We ran DFT-r2SCAN on Pd<sub>3</sub>S<sub>8</sub> (R-3) and found that its resistivity at 300 K of a square wire 8 nm wide in r2SCAN, with any correction for spin-orbit coupling is 64.5 μΩ cm, its Drude lifetime of the electrons at 300 K in r2SCAN, with any correction for spin-orbit coupling is 8.6 fs, its phonon-limited resistivity at 77 K by Ziman's formula is 6.06 μΩ cm, its plasma energy in r2SCAN, with any correction for spin-orbit coupling is 3.65 eV, its rise of the phonon-limited resistivity with temperature at 300 K in r2SCAN, with any correction for spin-orbit coupling is 0.379 % per K and its ratio of the highest to the lowest resistivity by direction in r2SCAN, with any correction for spin-orbit coupling is 1.07.
We ran DFT-r2SCAN on Sc<sub>3</sub>NbN<sub>4</sub> (Pm-3m) (spin-orbit: if heavy) and found that its resistivity at 300 K of a square wire 8 nm wide in r2SCAN, with any correction for spin-orbit coupling is 29.1 μΩ cm.
We ran DFT-r2SCAN on ZrSiS (P4/nmm) (spin-orbit: if heavy) and found that its resistivity at 300 K of a square wire 8 nm wide in r2SCAN, with any correction for spin-orbit coupling is 60.2 μΩ cm.
We ran DFT-r2SCAN on YZrAl<sub>6</sub> (P4/mmm) (spin-orbit: if heavy) and found that its resistivity at 300 K of a square wire 8 nm wide in r2SCAN, with any correction for spin-orbit coupling is 29.6 μΩ cm.
We ran DFT-r2SCAN on C15 Laves phase BaPd2 (Fd-3m) (spin-orbit: if heavy) and found that its resistivity at 300 K of a square wire 8 nm wide in r2SCAN, with any correction for spin-orbit coupling is 99.7 μΩ cm.
We ran DFT-r2SCAN on BaAg<sub>4</sub>Zn (P-6m2) (spin-orbit: if heavy) and found that its resistivity at 300 K of a square wire 8 nm wide in r2SCAN, with any correction for spin-orbit coupling is 13.7 μΩ cm.
When Ca<sub>4</sub>Sc<sub>3</sub>N<sub>5</sub> (P-3m1) is calculated with DFT-r2SCAN, the resistivity at 300 K of a square wire 8 nm wide in r2SCAN, with any correction for spin-orbit coupling is 25.2 μΩ cm, the Drude lifetime of the electrons at 300 K in r2SCAN, with any correction for spin-orbit coupling is 143.8 fs, the phonon-limited resistivity at 77 K by Ziman's formula in r2SCAN, with any correction for spin-orbit coupling is 0.39 μΩ cm, the plasma energy in r2SCAN, with any correction for spin-orbit coupling is 2.43 eV, the rise of the phonon-limited resistivity with temperature at 300 K in r2SCAN, with any correction for spin-orbit coupling is 0.442 % per K and the ratio of the highest to the lowest resistivity by direction is 198.67.
When Na4Ag2O (I4/mmm) (spin-orbit: if heavy) is calculated with DFT-r2SCAN, the resistivity at 300 K of a square wire 8 nm wide in r2SCAN, with any correction for spin-orbit coupling is 31.8 μΩ cm.
When SrCu<sub>2</sub>Al (P6<sub>3</sub>/mmc) (spin-orbit: if heavy) is calculated with DFT-r2SCAN, the resistivity at 300 K of a square wire 8 nm wide in r2SCAN, with any correction for spin-orbit coupling is 13.3 μΩ cm.
We ran DFT-r2SCAN on Sc3MgB4N2 (R-3m) (spin-orbit: if heavy) and found that its resistivity at 300 K of a square wire 8 nm wide in r2SCAN, with any correction for spin-orbit coupling is 41.0 μΩ cm.
We ran DFT-r2SCAN on YRhAl<sub>5</sub> (P4/mmm) (spin-orbit: if heavy) and found that its resistivity at 300 K of a square wire 8 nm wide in r2SCAN, with any correction for spin-orbit coupling is 21.8 μΩ cm.
When Zr<sub>3</sub>Nb<sub>2</sub>Ge<sub>3</sub> (P6<sub>3</sub>/mcm) (spin-orbit: if heavy) is calculated with DFT-r2SCAN, the resistivity at 300 K of a square wire 8 nm wide in r2SCAN, with any correction for spin-orbit coupling is 40.7 μΩ cm.
When zeta-V<sub>4</sub>C<sub>3</sub> (spin-orbit: if heavy) is calculated with DFT-r2SCAN, the resistivity at 300 K of a square wire 8 nm wide in r2SCAN, with any correction for spin-orbit coupling is 41.8 μΩ cm.
When Nb5TcNi2B6 (Cm) (spin-orbit: if heavy) is calculated with DFT-r2SCAN, the resistivity at 300 K of a square wire 8 nm wide in r2SCAN, with any correction for spin-orbit coupling is 46.4 μΩ cm.
We ran DFT-r2SCAN on LiMgTi<sub>2</sub>VC<sub>2</sub>O<sub>3</sub> (R3m) (spin-orbit: if heavy) and found that its resistivity at 300 K of a square wire 8 nm wide in r2SCAN, with any correction for spin-orbit coupling is 63.6 μΩ cm.
We ran DFT-r2SCAN on bcc Mo and found that its resistivity at 300 K of a square wire 8 nm wide in r2SCAN, with any correction for spin-orbit coupling is 14.1 μΩ cm, its Drude lifetime of the electrons at 300 K in r2SCAN, with any correction for spin-orbit coupling is 11.9 fs, its phonon-limited resistivity at 77 K by Ziman's formula in r2SCAN, with any correction for spin-orbit coupling is 0.59 μΩ cm, its plasma energy in r2SCAN, with any correction for spin-orbit coupling is 8.67 eV, its rise of the phonon-limited resistivity with temperature at 300 K in r2SCAN, with any correction for spin-orbit coupling is 0.381 % per K and its ratio of the highest to the lowest resistivity by direction in r2SCAN, with any correction for spin-orbit coupling is 1.00.